First-principles data

YRhGe (Cmcm) was studied in r2SCAN, where its average Bader volume per Y atom equals 15.4 Å3, its average Bader volume per Rh atom equals 20.4 Å3 and its average Bader volume per Ge atom equals 20.4 Å3.
VCr2Ru5 (Fmm2) was studied in r2SCAN, where its average Bader volume per V atom equals 9.4 Å3, its average Bader volume per Cr atom equals 10.0 Å3 and its average Bader volume per Ru atom equals 15.4 Å3.
Within r2SCAN, LaPdPtIn (P-3m1) is found to have an average Bader volume per La atom of 21.3 Å3, an average Bader volume per Pd atom of 21.8 Å3, an average Bader volume per Pt atom of 25.0 Å3 and an average Bader volume per In atom of 20.3 Å3.
Within r2SCAN, CeCoAl4 (Pmma) is found to have an average Bader volume per Ce atom of 21.8 Å3, an average Bader volume per Co atom of 29.7 Å3 and an average Bader volume per Al atom of 13.4 Å3.
BaCaAg10 (Pmmm) was studied in r2SCAN, where its average Bader volume per Ba atom equals 26.9 Å3, its average Bader volume per Ca atom equals 15.7 Å3 and its average Bader volume per Ag atom equals 21.8 Å3.
Within r2SCAN, ZrCu (P21/m) is found to have an average Bader volume per Zr atom of 16.4 Å3 and an average Bader volume per Cu atom of 18.5 Å3.
Within r2SCAN+U, Mn15O20Br6 (Fm-3m) is found to have an average Bader volume per Mn atom of 8.5 Å3, an average Bader volume per O atom of 12.2 Å3 and an average Bader volume per Br atom of 31.2 Å3.
Within r2SCAN, ScZrNS (R3m) is found to have an average Bader volume per Sc atom of 10.5 Å3, an average Bader volume per Zr atom of 12.7 Å3, an average Bader volume per N atom of 14.0 Å3 and an average Bader volume per S atom of 21.7 Å3.
Cu3Ag (C2/m) was studied in r2SCAN, where its average Bader volume per Cu atom equals 12.2 Å3 and its average Bader volume per Ag atom equals 15.5 Å3.
Within r2SCAN+rVV10, antifluorite (NH4)2ReBr6 is found to have an average Bader volume per N atom of 15.4 Å3, an average Bader volume per H atom of 3.1 Å3, an average Bader volume per Re atom of 14.8 Å3 and an average Bader volume per Br atom of 34.2 Å3.
Within r2SCAN, NbNiRu2 (P4/mmm) is found to have an average Bader volume per Nb atom of 11.9 Å3, an average Bader volume per Ni atom of 11.8 Å3 and an average Bader volume per Ru atom of 15.5 Å3.
ZrFeSi2 (Cmce) was studied in r2SCAN, where its average Bader volume per Zr atom equals 13.4 Å3, its average Bader volume per Fe atom equals 12.1 Å3 and its average Bader volume per Si atom equals 16.0 Å3.
CrBrCl2 (C2/m) was studied in r2SCAN+U+rVV10, where its average Bader volume per Cr atom equals 9.4 Å3, its average Bader volume per Br atom equals 31.9 Å3 and its average Bader volume per Cl atom equals 26.8 Å3.
Within r2SCAN, MgCu4Sn (F-43m) is found to have an average Bader volume per Mg atom of 5.8 Å3, an average Bader volume per Cu atom of 14.3 Å3 and an average Bader volume per Sn atom of 22.5 Å3.
Within r2SCAN, VCr3Mn4 (Pmmm) is found to have an average Bader volume per V atom of 12.2 Å3, an average Bader volume per Cr atom of 13.7 Å3 and an average Bader volume per Mn atom of 14.6 Å3.
Within r2SCAN+U, NaLi3NiTeO6 (C2) is found to have an average Bader volume per Na atom of 6.8 Å3, an average Bader volume per Li atom of 3.2 Å3, an average Bader volume per Ni atom of 9.1 Å3, an average Bader volume per Te atom of 8.5 Å3 and an average Bader volume per O atom of 14.0 Å3.
cubic pyrochlore silver antimonate was studied in r2SCAN, where its average Bader volume per Ag atom equals 21.3 Å3, its average Bader volume per Sb atom equals 8.8 Å3 and its average Bader volume per O atom equals 12.7 Å3.
Within r2SCAN, NbWMoCr (F-43m) is found to have an average Bader volume per Nb atom of 14.0 Å3, an average Bader volume per W atom of 18.2 Å3, an average Bader volume per Mo atom of 16.3 Å3 and an average Bader volume per Cr atom of 12.2 Å3.
Within r2SCAN, Ag2Ta4O11 (R-3c) is found to have an average Bader volume per Ag atom of 18.9 Å3, an average Bader volume per Ta atom of 8.8 Å3 and an average Bader volume per O atom of 12.1 Å3.
BaPd2Si2 (C2/m) was studied in r2SCAN, where its average Bader volume per Ba atom equals 28.4 Å3, its average Bader volume per Pd atom equals 21.4 Å3 and its average Bader volume per Si atom equals 20.8 Å3.
Within r2SCAN, K3HoSi2O7 (P63/mcm) is found to have an average Bader volume per K atom of 19.4 Å3, an average Bader volume per Ho atom of 13.3 Å3, an average Bader volume per Si atom of 2.8 Å3 and an average Bader volume per O atom of 16.9 Å3.
Ge2Te3 (R-3m) was studied in r2SCAN+rVV10, where its average Bader volume per Ge atom equals 18.3 Å3 and its average Bader volume per Te atom equals 33.7 Å3.
Bi2Ge3Te6 (R3m) was studied in r2SCAN+rVV10, where its average Bader volume per Bi atom equals 26.9 Å3, its average Bader volume per Ge atom equals 21.8 Å3 and its average Bader volume per Te atom equals 36.1 Å3.
MnRh2Pt3 (C2/c) was studied in r2SCAN, where its average Bader volume per Mn atom equals 9.8 Å3, its average Bader volume per Rh atom equals 13.9 Å3 and its average Bader volume per Pt atom equals 16.6 Å3.
NiCo8S8 (Fm-3m) was studied in r2SCAN, where its average Bader volume per Ni atom equals 10.8 Å3, its average Bader volume per Co atom equals 10.5 Å3 and its average Bader volume per S atom equals 17.7 Å3.
Within r2SCAN+rVV10, Cu2RuCl6 (R-3) is found to have an average Bader volume per Cu atom of 14.0 Å3, an average Bader volume per Ru atom of 12.9 Å3 and an average Bader volume per Cl atom of 24.0 Å3.
NaLiBa2Cl6 (P21/c) was studied in r2SCAN+rVV10, where its average Bader volume per Na atom equals 8.4 Å3, its average Bader volume per Li atom equals 3.6 Å3, its average Bader volume per Ba atom equals 26.1 Å3 and its average Bader volume per Cl atom equals 31.7 Å3.
Sc(NO3)2(OH)·3H2O (P-1) was studied in r2SCAN+rVV10, where its average Bader volume per Sc atom equals 8.3 Å3, its average Bader volume per N atom equals 5.7 Å3, its average Bader volume per H atom equals 1.7 Å3 and its average Bader volume per O atom equals 15.8 Å3.
Within r2SCAN, LiWPt6 (P4/mmm) is found to have an average Bader volume per Li atom of 3.0 Å3, an average Bader volume per W atom of 12.2 Å3 and an average Bader volume per Pt atom of 17.2 Å3.
Nd2Zn5Sn (Cmcm) was studied in r2SCAN, where its average Bader volume per Nd atom equals 21.2 Å3, its average Bader volume per Zn atom equals 18.1 Å3 and its average Bader volume per Sn atom equals 31.6 Å3.
SrAg2InAl (Imm2) was studied in r2SCAN, where its average Bader volume per Sr atom equals 20.5 Å3, its average Bader volume per Ag atom equals 27.4 Å3, its average Bader volume per In atom equals 27.9 Å3 and its average Bader volume per Al atom equals 16.4 Å3.
NiRh2Ir (P4mm) was studied in r2SCAN, where its average Bader volume per Ni atom equals 9.9 Å3, its average Bader volume per Rh atom equals 13.7 Å3 and its average Bader volume per Ir atom equals 15.1 Å3.